GGA-PBEsol run on orthorhombic CoNi3 (Imm2, orthorhombic) finished: lowest optical phonon frequency at Γ (imaginary shown as negative) = 151.8 1/cm
GGA-PBEsol run on Mo4GaGeC2 (P-6m2) finished: lowest optical phonon frequency at Γ (imaginary shown as negative) = 78.79 1/cm
GGA-PBEsol run on NbCu2Zn3 (P4/mmm) finished: lowest optical phonon frequency at Γ (imaginary shown as negative) = 108.0 1/cm
r²SCAN run on tetragonal In4AlP4As (I-4m2, tetragonal) finished: lowest optical phonon frequency at Γ (imaginary shown as negative) = 50.01 1/cm